First-principles data

* α-aluminium oxide in R-3c, rhombohedral, complex formed by a Ge-on-Al substitution and a Zn-on-Al substitution, charge -1, spin 1/2, about C3 symmetry, nucleus: Al with 6 O at 1.85 to 2.00 Å, 3.56 Å from the atom with the most spin, mean of 3 alike: DD-PBE0 on HSE06 geometries (remark: this charge is never the stable one) ²⁷Al quadrupolar coupling constant -3.98 MHz, net unpaired spin inside the atomic Voronoi polyhedron 0.002 electrons
* wurtzite AlN in P63mc, Ge on Al's site next to a vacancy of Al, charge 0, spin 1, about C1 symmetry, nucleus: Al with 4 N at 1.87 to 1.91 Å, 4.6 Å from the atom with the most spin: PBEsol on HSE06 geometries ²⁷Al quadrupolar coupling constant 4.80 MHz, net unpaired spin inside the atomic Voronoi polyhedron 0.002 electrons